Formula, Space group, Case, lab value, Theory, Result
rutile GeO₂, -, -0.5% biaxial strain parallel to (001), "unstrained GeO2 (rutile, P42/mnm): band gap 4.68 eV", hybrid DFT (HSE06), calculated smallest direct gap 3.234 eV
omega-Ta, "P6/mmm, hexagonal", -, -, DFT (PBE), elastic constant C44 -5.57 GPa
2H-MoTe₂, "P6₃/mmc, hexagonal", -, -, rev-vdW-DF2, energy relative to the P21/m structure -13.94 meV/atom
Ca₃WO₆, "R-3, rhombohedral", under 4 GPa pressure, -, DFT (PBEsol), lattice constant a 9.248 Å; lattice constant c 10.80 Å; density 4.981 g/cm³; mean distance to the nearest neighbour 2.025 Å; shortest distance from O to its first shell of neighbours 1.923 Å; longest distance from O to its first shell of neighbours 1.931 Å
SeS, "P1, triclinic", "P1-type order, 67% pairs of dissimilar atoms", -, PBEsol+D3, formation energy -0.1 eV/atom
cubic perovskite CsCaF₃, -, -, -, PET-OMat-S (machine-learned potential), lowest optical phonon at the zone centre (negative if imaginary) 85.73 cm⁻¹
NaCl-type CsF, -, +2% biaxial strain parallel to (001), -, PBEsol+D3, "energy relative to the unstrained cell 3.684 meV/atom; mean in-plane stress, positive in tension 1.060 GPa"
Na2ClBr, R-3m, +2% biaxial strain in the (10-10) plane, -, PBE+D3(BJ), calculated smallest direct gap 4.271 eV
Na, Im-3m, -, "a = 4.23 Å (bcc), density 970 kg/m³ (at STP)", DFT (PBEsol), lattice constant a 4.153 Å; density 1.066 g/cm³; mean distance to the nearest neighbour 3.597 Å
MgMnSe₂, "P-4m2, tetragonal", under 0.5 GPa pressure, -, DFT (PBE), change in volume -1.052 %
PtSO, "R3m, rhombohedral", -, -, rev-vdW-DF2, volume 17 Å³/atom
ScInGaN₃, "Imm2, orthorhombic", -, -, PET-OMat-S (machine-learned potential), volume 12 Å³/atom